Computed values

Cd6S5Se (P-3m1), As_S defect (site 2 of 3), 1 in 15 by r2SCAN+rVV10 (remark: doubtful) → DOS near E_F (about ±0.4 eV) 0.146 states/eV per atom
NbAsBr (Cm) by r2SCAN (remark: doubtful: the cells may differ in a second way, such as a distortion that only some of them made, so their differences needn't come from the stated change) → DOS near E_F (about ±0.4 eV) 0.543 states/eV per atom
SbVSe4 (P-6m2), Ti_V defect, under +2% of biaxial strain in the (0001) plane (on the ordered crystal's own axes), 1 in 4 by rev-vdW-DF2 → DOS near E_F (about ±0.4 eV) 0.560 states/eV per atom, near-E_F spin polarization 9.07 %, max. atomic spin moment m_s 1.065 μB
TiBr3, 2D sheet by PBE (remark: doubtful) → DOS near E_F (about ±0.4 eV) 0.765 states/eV per atom, near-E_F spin polarization 98.23 %
LaCu2Si2 (I4/mmm), Co substituting for Cu, 1 in 10 by r2SCAN → DOS near E_F (about ±0.4 eV) 0.343 states/eV per atom
ordered Au5Sb0.5As0.5 (R32) by PBEsol → DOS near E_F (about ±0.4 eV) 0.332 states/eV per atom
NbMoS3Se (P3m1), Cl substituting for S (site 2 of 6), 16.7% Cl by LDA → DOS near E_F (about ±0.4 eV) 0.562 states/eV per atom
Mo3VS8 (Pmm2), Re substituting for Mo (site 1 of 3), 1 in 6 by r2SCAN+D3(BJ)-ATM+SOC → DOS near E_F (about ±0.4 eV) 0.272 states/eV per atom
Ni6Sn2BiSb (Pmm2) by revPBE → DOS near E_F (about ±0.4 eV) 0.511 states/eV per atom
hcp Ag, Ge_Ag defect, 1 in 36 by PBEsol → DOS near E_F (about ±0.4 eV) 0.276 states/eV per atom
Co3Cu (P-6m2) by PBE → DOS near E_F (about ±0.4 eV) 0.968 states/eV per atom, near-E_F spin polarization -62.67 %, G_VRH 68.12 GPa, Hill Young's modulus E_H 181.8 GPa, elastic stiffness c11 285.0 GPa, elastic stiffness c12 179.4 GPa
TiNbAl6 (Cmmm), neutral V_Al defect (site 2 of 3), 48-atom cell by r2SCAN → DOS near E_F (about ±0.4 eV) 0.385 states/eV per atom
Co2Ni2PtCuAl6 (Pmm2) by r2SCAN → DOS near E_F (about ±0.4 eV) 0.286 states/eV per atom, near-E_F spin polarization 13.21 %, max. atomic spin moment m_s 0.964 μB
δ-TiN by PBE → DOS near E_F (about ±0.4 eV) 0.406 states/eV per atom
α′-Ag3In (Pm-3m), neutral C interstitial, 32-atom cell by PBE (remark: doubtful) → DOS near E_F (about ±0.4 eV) 0.289 states/eV per atom
Ta4BC (P4/mcc) by PBE → DOS near E_F (about ±0.4 eV) 0.445 states/eV per atom
PtSSe (C2/m), Sb_S defect, 1 in 12 by PBE+D3(BJ) → DOS near E_F (about ±0.4 eV) 0.213 states/eV per atom
Zr4MnAl7 (Amm2) by PBEsol → DOS near E_F (about ±0.4 eV) 0.713 states/eV per atom, near-E_F spin polarization -0.28 %, max. atomic spin moment m_s 2.437 μB, mixing energy relative to ZrMn2 and ZrAl2 in the P63/mmc structure 16.86 meV atom⁻¹
Nb2CSn MAX phase (P63/mmc), Pb_Sn defect, 1 in 8 by PBE → DOS near E_F (about ±0.4 eV) 0.480 states/eV per atom
Pt2Al3 (P-3m1), neutral Pt_Al defect (11-fold site), under -0.8% of biaxial strain in the (0001) plane, 45-atom cell by PBE → DOS near E_F (about ±0.4 eV) 0.223 states/eV per atom
Li2Ag3Au3 (P-6m2) by LAK → DOS near E_F (about ±0.4 eV) 0.268 states/eV per atom
HfZrCN (R3m), W substituting for Zr, 1 in 7 by vdW-DF-cx → DOS near E_F (about ±0.4 eV) 0.238 states/eV per atom
rock-salt ThN (Fm-3m) by r2SCAN+SOC → DOS near E_F (about ±0.4 eV) 0.439 states/eV per atom
Ti3GeS4Se4, 2D sheet by PBEsol → DOS near E_F (about ±0.4 eV) 0.237 states/eV per atom
Hf2Zr2C3 (R3m), Cl substituting for C (site 3 of 3), 16.7% Cl by PBE → DOS near E_F (about ±0.4 eV) 0.480 states/eV per atom
LaY (P3m1) by r2SCAN → DOS near E_F (about ±0.4 eV) 1.464 states/eV per atom
Fe3NiB2 (Fmm2) by SCAN → DOS near E_F (about ±0.4 eV) 0.433 states/eV per atom, near-E_F spin polarization -37.48 %, max. atomic spin moment m_s 2.511 μB
CSi2 (P3m1), neutral C-on-Si antisite (next to 4 C), 24-atom cell by GFN1-xTB (tight binding) → DOS near E_F (about ±0.4 eV) 0.175 states/eV per atom
RuWO5 (Amm2), F_O defect (next to 2 Ru and 1 W), 10% F by r2SCAN → DOS near E_F (about ±0.4 eV) 0.210 states/eV per atom
WGeSi (Cm), Ga_Si defect (next to 5 Ge and 5 W), 1 in 12 by PBEsol → DOS near E_F (about ±0.4 eV) 0.222 states/eV per atom
GeSi2C2Sn (P3m1), neutral C_Ge defect, 24-atom cell by r2SCAN → DOS near E_F (about ±0.4 eV) 0.107 states/eV per atom
RuCuAl4 (P4/mmm), neutral Ru-on-Al antisite, 24-atom cell by PBEsol → DOS near E_F (about ±0.4 eV) 0.407 states/eV per atom